Calculated properties

Within SevenNet-0+D3(BJ) (machine-learned potential), BeCd₂SeTe₂ in Imm2, orthorhombic is found to have a mean atomic volume of 27.4 Å³ per atom.

CoPt₂Pd₂ in I4/mmm, tetragonal (under 10 GPa pressure) was studied in v2-sregTM, where its net magnetization equals 0.60 μ_B/atom.

ReHfSe₄ in Cmmm, orthorhombic was studied in PBEsol, where its electronic density of states near the Fermi level (within about 0.2 eV) equals 0.702 states/eV per atom, its spin polarization near the Fermi level equals -9.17 % and its maximum local spin moment equals 0.727 μ_B.

ordered Rb₁.₅K₀.₅CuAs in Pm, monoclinic was studied in PBEsol, where its calculated direct gap E_g,dir equals 1.037 eV.

Ag5Cu3 in I4mm was studied in EAM (force field), where its bulk modulus K equals 115 GPa.

Te₃As₄ in R-3m, rhombohedral (uniaxially strained by +1.5% along [0001]) was studied in r²SCAN+D3(BJ), where its mean atomic volume equals 26.0 Å³ per atom.

Ti₇CoCu₈ in Pmm2, orthorhombic was studied in r2SCAN, where its formation energy equals -0.10 eV per atom.

Within rev-vdW-DF2, ZrTa2C3 in Immm is found to have an electronic density of states near the Fermi level (within about 0.2 eV) of 0.291 states/eV per atom.

Within PBEsol+DMFT, ε-Ti2N in P42/mnm (-1.5% uniaxial strain along [001]) is found to have a largest screened d-shell local moment in the paramagnetic phase of 0.090 μ_B, a largest instantaneous d-shell magnetic moment of 1.561 μ_B and a m*/m_band of 1.182.

Within PET-OMat-S (machine-learned potential), Mg₂Mo₄NiRh₅ in I4/mmm, tetragonal (-2% equibiaxial strain in (001)) is found to have a mean atomic volume of 14.4 Å³ per atom.

AlSI in P2₁/m, monoclinic was studied in r²SCAN+D3(BJ), where its bulk modulus K equals 15 GPa.

Within r²SCAN0, ordered GeSe₀.₅Te₀.₅ in Cm, monoclinic is found to have a calculated band gap of 1.40 eV.